## CoFeF6 (P4/mmm, #123)
r2SCAN linear response results
magnon bandwidth by linear response: 112 meV
Curie-Weiss temperature by linear response: -663 K
magnon speed by linear response: 32.9 km/s